Nd2Zn3Ge6 [Cmcm] by r2SCAN meta-GGA => mean Bader basin volume (Nd) 20.2 Å³, mean Bader basin volume (Zn) 15.2 Å³, mean Bader basin volume (Ge) 21.8 Å³
gamma-Na2BeF4 by r2SCAN meta-GGA => mean Bader basin volume (Na) 8.3 Å³, mean Bader basin volume (Be) 1.3 Å³, mean Bader basin volume (F) 16.7 Å³
KLiNp2Cl8 [P-1] by r²SCAN+U => mean Bader basin volume (K) 21.1 Å³, mean Bader basin volume (Li) 4.2 Å³, mean Bader basin volume (Np) 21.6 Å³, mean Bader basin volume (Cl) 36.0 Å³
C8H8CuN4NaO2Se4 [P21/c] by r²SCAN+rVV10 => mean Bader basin volume (Se) 28.5 Å³
BaAu2F12 [P-4m2] by r²SCAN+rVV10 => mean Bader basin volume (Ba) 24.1 Å³, mean Bader basin volume (Au) 11.4 Å³, mean Bader basin volume (F) 15.0 Å³
C15H12BF4N3O [P-1] by r²SCAN+rVV10 => mean Bader basin volume (C) 9.8 Å³, mean Bader basin volume (H) 4.9 Å³, mean Bader basin volume (B) 1.0 Å³, mean Bader basin volume (O) 17.5 Å³, mean Bader basin volume (N) 13.1 Å³, mean Bader basin volume (F) 15.7 Å³
Hf4AgAu [P4/mmm] by r2SCAN meta-GGA => mean Bader basin volume (Hf) 17.9 Å³, mean Bader basin volume (Ag) 23.3 Å³, mean Bader basin volume (Au) 24.6 Å³
Gd2Te4O11 [C2/c] by r2SCAN meta-GGA => mean Bader basin volume (Gd) 13.9 Å³, mean Bader basin volume (Te) 17.7 Å³, mean Bader basin volume (O) 14.0 Å³
Na3Li2TcO6 [C2/m] by r2SCAN meta-GGA => mean Bader basin volume (Na) 7.5 Å³, mean Bader basin volume (Li) 3.0 Å³, mean Bader basin volume (Tc) 8.3 Å³, mean Bader basin volume (O) 14.4 Å³
C5H5CdIN6O [P21/c] by r²SCAN+rVV10 => mean Bader basin volume (Cd) 16.3 Å³, mean Bader basin volume (C) 9.1 Å³, mean Bader basin volume (O) 18.8 Å³, mean Bader basin volume (N) 13.5 Å³, mean Bader basin volume (H) 4.3 Å³, mean Bader basin volume (I) 54.3 Å³
Sr2PtIrO6 [C2/m] by r2SCAN meta-GGA => mean Bader basin volume (Sr) 15.9 Å³, mean Bader basin volume (Pt) 18.4 Å³, mean Bader basin volume (Ir) 11.1 Å³, mean Bader basin volume (O) 12.4 Å³
Rb3AsO3S [P21/m] by r2SCAN meta-GGA => mean Bader basin volume (Rb) 27.0 Å³, mean Bader basin volume (As) 9.5 Å³, mean Bader basin volume (O) 18.6 Å³, mean Bader basin volume (S) 36.4 Å³
Bi2Cu2ScO4Te2 [I4/mmm] by r²SCAN+rVV10 => mean Bader basin volume (Bi) 20.2 Å³, mean Bader basin volume (Cu) 13.3 Å³, mean Bader basin volume (Sc) 8.8 Å³, mean Bader basin volume (O) 13.0 Å³, mean Bader basin volume (Te) 31.3 Å³
C17H13NO [P-1] by r²SCAN+rVV10 => mean Bader basin volume (C) 10.7 Å³, mean Bader basin volume (H) 6.2 Å³, mean Bader basin volume (O) 17.3 Å³, mean Bader basin volume (N) 13.3 Å³
Ca3Rh6Si5 [Pmmn] by r2SCAN meta-GGA => mean Bader basin volume (Ca) 12.7 Å³, mean Bader basin volume (Rh) 20.6 Å³, mean Bader basin volume (Si) 15.4 Å³
Ag6Mo2O7ClF3 [P3m1] by r2SCAN meta-GGA => mean Bader basin volume (Ag) 18.8 Å³, mean Bader basin volume (Mo) 9.7 Å³, mean Bader basin volume (O) 13.2 Å³, mean Bader basin volume (Cl) 21.0 Å³, mean Bader basin volume (F) 12.5 Å³
Fe3Co [Pmma] by r2SCAN meta-GGA => mean Bader basin volume (Fe) 11.4 Å³, mean Bader basin volume (Co) 11.8 Å³
Ba3FeSn2O9 [P-3m1] by r²SCAN+U => mean Bader basin volume (Ba) 21.1 Å³, mean Bader basin volume (Fe) 7.2 Å³, mean Bader basin volume (Sn) 9.6 Å³, mean Bader basin volume (O) 12.7 Å³
HfNb2AlC2 [P63/mmc] by r2SCAN meta-GGA => mean Bader basin volume (Hf) 10.9 Å³, mean Bader basin volume (Nb) 14.9 Å³, mean Bader basin volume (Al) 18.3 Å³, mean Bader basin volume (C) 12.1 Å³
Gd2Co17 [R-3m] by r2SCAN meta-GGA => mean Bader basin volume (Gd) 15.9 Å³, mean Bader basin volume (Co) 12.2 Å³
Lu3Ir2Hg [P4/mmm] by r2SCAN meta-GGA => mean Bader basin volume (Lu) 14.0 Å³, mean Bader basin volume (Ir) 25.7 Å³, mean Bader basin volume (Hg) 28.2 Å³
Mn3Pd12Zn [P4/mmm] by r2SCAN meta-GGA => mean Bader basin volume (Mn) 10.8 Å³, mean Bader basin volume (Pd) 16.0 Å³, mean Bader basin volume (Zn) 11.2 Å³
K7NbP4 [Pmn21] by r²SCAN+rVV10 => mean Bader basin volume (K) 23.0 Å³, mean Bader basin volume (Nb) 16.6 Å³, mean Bader basin volume (P) 44.7 Å³
C11H12Br2N2Pd [P-1] by r²SCAN+rVV10 => mean Bader basin volume (N) 11.6 Å³, mean Bader basin volume (H) 6.0 Å³, mean Bader basin volume (Pd) 21.3 Å³, mean Bader basin volume (C) 10.7 Å³, mean Bader basin volume (Br) 37.4 Å³
PbInCrF6 [P-31c] by r²SCAN+U => mean Bader basin volume (Pb) 23.4 Å³, mean Bader basin volume (In) 26.6 Å³, mean Bader basin volume (Cr) 7.6 Å³, mean Bader basin volume (F) 14.9 Å³
orthorhombic Ti3Sn by r2SCAN meta-GGA => mean Bader basin volume (Ti) 14.6 Å³, mean Bader basin volume (Sn) 28.4 Å³
(C10H10N2)(C4O4) [P-1] by r²SCAN+rVV10 => mean Bader basin volume (C) 9.5 Å³, mean Bader basin volume (H) 4.3 Å³, mean Bader basin volume (O) 17.0 Å³, mean Bader basin volume (N) 13.1 Å³
Co2S3 [Pbcn] by r2SCAN meta-GGA => mean Bader basin volume (Co) 9.2 Å³, mean Bader basin volume (S) 16.4 Å³
TiCu6Zn [C2/m] by r2SCAN meta-GGA => mean Bader basin volume (Ti) 9.7 Å³, mean Bader basin volume (Cu) 12.8 Å³, mean Bader basin volume (Zn) 11.8 Å³
V2FeNi9 [P4/mmm] by r2SCAN meta-GGA => mean Bader basin volume (V) 9.1 Å³, mean Bader basin volume (Fe) 10.2 Å³, mean Bader basin volume (Ni) 11.4 Å³
CoNiPd [C2/m] by r2SCAN meta-GGA => mean Bader basin volume (Co) 10.5 Å³, mean Bader basin volume (Ni) 11.2 Å³, mean Bader basin volume (Pd) 15.0 Å³
C16H18OS [P-1] by r²SCAN+rVV10 => mean Bader basin volume (C) 9.6 Å³, mean Bader basin volume (H) 6.4 Å³, mean Bader basin volume (O) 17.9 Å³, mean Bader basin volume (S) 25.9 Å³